DFT results

low-density a-InGaZnO4 (ρ = 4.75 g/cm³), O atom (bonded to 2 In and 1 Ga; 3.09 Å from the defect) at an O vacancy (charge 0; the missing O was bonded to 3 In; nearest metals In at 1.7 Å, In at 1.9 Å, In at 2.0 Å, Zn at 3.1 Å and Zn at 3.4 Å) | r2SCAN meta-GGA (remark: not checked against measurements; a learned potential made the glass; with the core hole its sign may differ) | initial-state O 1s binding energy relative to the average for oxygen in the defect-free film -0.53 eV | ΔEB(O 1s, initial state) with respect to the same site in the defect-free cell 0.12 eV